Task: estimate the HSE result for a (010) slab of BaRh₂Si₂ (barium rhodium silicide) in P2₁/c (t_film = 10.0 Å) (remark: doubtful: it includes the strain energy of another functional's geometry).
Answer: E_surf 1.29 J m-2

Task: estimate the HSE result for an intermetallic CaZnAl(100) slab in Imm2 (t_film = 6.8 Å) (remark: doubtful: it includes the strain energy of another functional's geometry).
Answer: E_surf 1.03 J m-2

Q: What does GGA-PBEsol give for an intermetallic PuAl₄(100) slab in Imma (t_film = 6.6 Å) (remark: not the ground state)?
A: The E_surf is 1.34 J m-2.

Task: estimate the HSE result for a (110) slab of TiRu₅Si₄ (titanium ruthenium silicide) in P4/mmm (t_film = 8.3 Å) (remark: doubtful: it includes the strain energy of another functional's geometry).
Answer: E_surf 2.02 J m-2

Q: What does GGA-PBEsol give for a Sc₅As₄Se(010) slab in Immm (t_film = 8.1 Å)?
A: The E_surf is 0.75 J m-2.

Task: estimate the rev-vdW-DF2 result for the (10-11) surface of Mg2Sc2Ag3 in R-3m (8.1 Å film) (remark: doubtful: it includes the strain energy of another functional's geometry).
Answer: E_surf 1.19 J m-2

Task: estimate the r2SCAN+D4 result for an intermetallic Mg₂Au₃Ag₃(010) slab in Immm (t_film = 9.6 Å).
Answer: E_surf 0.98 J m-2

Q: What does HSE give for the (10-10) surface of SrSn2Se3 in P-3m1 (7.4 Å film) (remark: doubtful: it includes the strain energy of another functional's geometry)?
A: The E_surf is 0.40 J m-2.

Task: estimate the DFT-LDA result for a (100) slab of HfO₂ (hafnium oxide) in Pbcn (t_film = 9.8 Å) (remark: doubtful: it includes the strain energy of another functional's geometry).
Answer: E_surf 2.06 J m-2

Task: estimate the GGA-PBEsol result for the (110) surface of Ga in Cmcm (13.1 Å film).
Answer: E_surf 0.55 J m-2
As measured, Ga (Cmce) has a mean surface energy of 0.77 J/m² (293 K).

Task: estimate the MACE-MPA-0 (machine-learned potential) result for the (11-20) surface of UPt in R-3m (4.3 Å film).
Answer: E_surf 1.57 J m-2

Task: estimate the PET-OMAD-S (machine-learned potential) result for an ordered RuGe₀.₂Si₀.₈(110) slab in P4/mmm (t_film = 4.1 Å).
Answer: E_surf 1.81 J m-2

Task: estimate the PET-OMat-S (machine-learned potential) result for an intermetallic Zr₄CoPt(101) slab in P4/mcc (t_film = 8.3 Å).
Answer: E_surf 1.64 J m-2

Q: What does vdW-DF3-opt1 give for an intermetallic TiRh₅(100) slab in Cmmm (t_film = 7.6 Å) (remark: doubtful: it includes the strain energy of another functional's geometry)?
A: The E_surf is 2.85 J m-2.

Task: estimate the HSE result for a (11-20) slab of CdHg₂Zn₂S₅ (cadmium mercury zinc sulfide) in R3m (t_film = 8.0 Å).
Answer: E_surf 0.25 J m-2

Q: What does HSE give for an intermetallic Mg₂AuAg(110) slab in Fm-3m (t_film = 11.5 Å) (remark: doubtful: it includes the strain energy of another functional's geometry)?
A: The E_surf is 0.90 J m-2.

Q: What does HSE give for an intermetallic Sc₃Pt₂Ag₃(10-10) slab in P-62m (t_film = 12.5 Å) (remark: doubtful: it includes the strain energy of another functional's geometry)?
A: The E_surf is 1.74 J m-2.

Q: What does r2SCAN+rVV10 give for a Ge₃O₄(010) slab in Pbam (t_film = 20.9 Å)?
A: The E_surf is 0.62 J m-2.

Q: What does GGA-PBEsol give for the (001) surface of HfCrP in Pnma (7.5 Å film)?
A: The E_surf is 2.44 J m-2.

Task: estimate the HSE result for an intermetallic Fe₅Ir(010) slab in Cmmm (t_film = 13.0 Å) (remark: doubtful: it includes the strain energy of another functional's geometry).
Answer: E_surf 1.99 J m-2

Q: What does HISS give for the (11-20) surface of CoAu2AgIn in P3m1 (4.3 Å film) (remark: doubtful: it includes the strain energy of another functional's geometry)?
A: The E_surf is 0.77 J m-2.

Q: What does DFT-LDA give for the (100) surface of Ga2AlP3 in C2 (11.6 Å film) (remark: doubtful: it includes the strain energy of another functional's geometry)?
A: The E_surf is 1.06 J m-2.

Q: What does DFT-LDA give for an intermetallic MgLaSn(100) slab in I4/mmm (t_film = 9.1 Å) (remark: doubtful: it includes the strain energy of another functional's geometry)?
A: The E_surf is 1.15 J m-2.

Task: estimate the PET-OMat-S (machine-learned potential) result for a (100) slab of LaOsGe₃ (lanthanum osmium germanide) in I4mm (t_film = 13.2 Å).
Answer: E_surf 1.06 J m-2

Task: estimate the HISS+SOC result for a (11-20) slab of CdSnO₃ (cadmium tin oxide) in R3c (t_film = 5.5 Å) (remark: doubtful: it includes the strain energy of another functional's geometry).
Answer: E_surf 1.18 J m-2

Task: estimate the HSE result for a (010) slab of Na₂CrF₄ (sodium chromium fluoride) in P2₁/c (t_film = 18.7 Å).
Answer: E_surf 0.37 J m-2

Task: estimate the GGA-PBEsol result for an intermetallic Zr₂Co₂Sn(101) slab in P4/mbm (t_film = 11.9 Å).
Answer: E_surf 1.93 J m-2

Q: What does HSEsol give for an intermetallic Rh₃Ni(110) slab in Pmmm (t_film = 4.3 Å) (remark: doubtful: it includes the strain energy of another functional's geometry)?
A: The E_surf is 1.72 J m-2.

Task: estimate the r2SCAN+rVV10 result for a (100) slab of Mo₃CoNi₂Si₃ (molybdenum cobalt nickel silicide) in Imm2 (t_film = 5.5 Å).
Answer: E_surf 2.30 J m-2

Task: estimate the HSE result for an intermetallic CaLaZn(100) slab in I4mm (t_film = 9.0 Å) (remark: doubtful: it includes the strain energy of another functional's geometry).
Answer: E_surf 0.85 J m-2

Task: estimate the HSE result for a RbLiTeCl₆(11-20) slab in P312 (t_film = 6.6 Å).
Answer: E_surf 0.17 J m-2

Q: What does r²SCAN give for a (101) slab of Ta₄NiP (tantalum nickel phosphide) in P4/mcc (t_film = 5.7 Å)?
A: The E_surf is 2.67 J m-2.